DFT results

With BEEF-vdW, on RPBE's structures, we obtain for the (0001) surface of Sr2Ni3 (R-3m) a BEEF-vdW nitrogen adsorption energy E_ads of 0.03 eV.